First-principles data

crystal, symmetry, theory, remark, result
rhombohedral CdInSbS, R3m, HSE06 with spin–orbit coupling, -, undoped Seebeck coefficient with scattering by density of states (300 K) -115 μV/K; undoped Seebeck coefficient with scattering by density of states (600 K) -79 μV/K; undoped Seebeck coefficient with scattering by density of states (900 K) -70 μV/K
orthorhombic HfNiSi, Pnma, HSE06 with spin–orbit coupling, -, undoped Seebeck coefficient with scattering by density of states (300 K) -14 μV/K; undoped Seebeck coefficient with scattering by density of states (600 K) -10 μV/K; undoped Seebeck coefficient with scattering by density of states (900 K) -8 μV/K
rhombohedral MgHfN₂, R3̄m, r²SCAN with spin–orbit coupling, -, undoped Seebeck coefficient with scattering by density of states (900 K) -732 μV/K
orthorhombic Ba₃Sb₂O, Pbam, HSE06 with spin–orbit coupling, -, undoped Seebeck coefficient with scattering by density of states (600 K) -87 μV/K; undoped Seebeck coefficient with scattering by density of states (900 K) -80 μV/K
trigonal CaAlSiH, P3m1, r²SCAN with spin–orbit coupling, "The undoped crystal's own electrons and holes change the coefficient by 10 μV/K or more up to 10¹⁸ per cm³ at 600 K and up to 10¹⁹ at 900 K, and the second set's often at heavier doping and lower temperature too. Those values, of which some even have their sign reversed, hang on the gap, and on giving electrons and holes the same relaxation time. r2SCAN usually makes a gap too narrow. HSE06 gives these bands a gap of 0.89 eV", undoped Seebeck coefficient with scattering by density of states (600 K) 308 μV/K; undoped Seebeck coefficient with scattering by density of states (900 K) 165 μV/K
stannite Cu2CdGeSe4, I-42m, r²SCAN with spin–orbit coupling, "The undoped crystal's own electrons and holes change the coefficient by 10 μV/K or more up to 10¹⁹ per cm³ at 300 K, up to 10¹⁹ at 600 K and up to 10²⁰ at 900 K, and the second set's often at heavier doping and lower temperature too. Those values, of which some even have their sign reversed, hang on the gap, and on giving electrons and holes the same relaxation time. r2SCAN usually makes a gap too narrow. HSE06 gives these bands a gap of 0.82 eV", undoped Seebeck coefficient with scattering by density of states (300 K) -129 μV/K; undoped Seebeck coefficient with scattering by density of states (600 K) -65 μV/K; undoped Seebeck coefficient with scattering by density of states (900 K) -47 μV/K
tetragonal RuGa₃, P4₂/mnm, HSE06 with spin–orbit coupling, -, undoped Seebeck coefficient with scattering by density of states (600 K) 442 μV/K; undoped Seebeck coefficient with scattering by density of states (900 K) 348 μV/K
rhombohedral HgInPSe, R3m, r²SCAN with spin–orbit coupling, "The undoped crystal's own electrons and holes change the coefficient by 10 μV/K or more up to 10¹⁸ per cm³ at 300 K, up to 10¹⁹ at 600 K and up to 10¹⁹ at 900 K, and the second set's often at heavier doping and lower temperature too. Those values, of which some even have their sign reversed, hang on the gap, and on giving electrons and holes the same relaxation time. r2SCAN usually makes a gap too narrow. HSE06 gives these bands a gap of 0.55 eV", undoped Seebeck coefficient with scattering by density of states (300 K) -298 μV/K; undoped Seebeck coefficient with scattering by density of states (600 K) -140 μV/K; undoped Seebeck coefficient with scattering by density of states (900 K) -95 μV/K
rhombohedral CaMgTe₂, R3̄m, r²SCAN with spin–orbit coupling, -, undoped Seebeck coefficient with scattering by density of states (900 K) 29 μV/K
rhombohedral TiNb₃O₆, R3̄, r²SCAN+U with spin–orbit coupling, "The undoped crystal's own electrons and holes change the coefficient by 10 μV/K or more up to 10¹⁸ per cm³ at 600 K and up to 10²⁰ at 900 K, and the second set's often at heavier doping and lower temperature too. Those values hang on the gap, and on giving electrons and holes the same relaxation time. HSE06 gives these bands a gap of 1.36 eV", undoped Seebeck coefficient with scattering by density of states (600 K) 305 μV/K; undoped Seebeck coefficient with scattering by density of states (900 K) 165 μV/K
tetragonal Cu₂CdSiS₄, I4̄2m, r²SCAN with spin–orbit coupling, -, undoped Seebeck coefficient with scattering by density of states (900 K) -746 μV/K
orthorhombic TiCoAs, Pnma, r²SCAN with spin–orbit coupling, "The undoped crystal's own electrons and holes change the coefficient by 10 μV/K or more up to 10²¹ per cm³ at 300 K, up to 10²¹ at 600 K and up to 10²¹ at 900 K, and the second set's often at heavier doping and lower temperature too. Those values, of which some even have their sign reversed, hang on the overlap, and on giving electrons and holes the same relaxation time. r2SCAN can close a real gap. HSE06 gives these bands no gap", undoped Seebeck coefficient with scattering by density of states (300 K) -56 μV/K; undoped Seebeck coefficient with scattering by density of states (600 K) -50 μV/K; undoped Seebeck coefficient with scattering by density of states (900 K) -37 μV/K
wurtzite boron monophosphide, -, r²SCAN with spin–orbit coupling, -, undoped Seebeck coefficient with scattering by density of states (600 K) -166 μV/K; undoped Seebeck coefficient with scattering by density of states (900 K) -33 μV/K
BaCaSi, P4/nmm, HSE06 with spin–orbit coupling, -, undoped Seebeck coefficient with scattering by density of states (300 K) -748 μV/K; undoped Seebeck coefficient with scattering by density of states (600 K) -384 μV/K; undoped Seebeck coefficient with scattering by density of states (900 K) -256 μV/K
monoclinic GeAsSe, C2/m, r²SCAN with spin–orbit coupling, "The undoped crystal's own electrons and holes change the coefficient by 10 μV/K or more up to 10¹⁸ per cm³ at 600 K and up to 10¹⁹ at 900 K, and the second set's often at heavier doping and lower temperature too. Those values, of which some even have their sign reversed, hang on the gap, and on giving electrons and holes the same relaxation time. r2SCAN usually makes a gap too narrow. HSE06 gives these bands a gap of 1.06 eV", undoped Seebeck coefficient with scattering by density of states (600 K) -53 μV/K; undoped Seebeck coefficient with scattering by density of states (900 K) -99 μV/K
monoclinic selenium monosulfide (SeS), C2, r²SCAN with spin–orbit coupling, -, undoped Seebeck coefficient with scattering by density of states (900 K) -237 μV/K